{"compound": "BaGa3Al", "space_group": "No. 107", "method": "PET-OMAD-S (machine-learned potential)", "elastic constant C44 [GPa]": 36.36, "Poisson's ratio (Hill average)": 0.267, "longitudinal speed of sound in a polycrystal [km/s]": 3.933, "transverse speed of sound in a polycrystal [km/s]": 2.217, "elastic Debye temperature [K]": 261.9}
{"compound": "Rh2Au3", "space_group": "No. 139", "method": "PET-OMat-S (machine-learned potential)", "elastic constant C44 [GPa]": 62.20, "Poisson's ratio (Hill average)": 0.388, "longitudinal speed of sound in a polycrystal [km/s]": 3.712, "transverse speed of sound in a polycrystal [km/s]": 1.587, "elastic Debye temperature [K]": 210.5}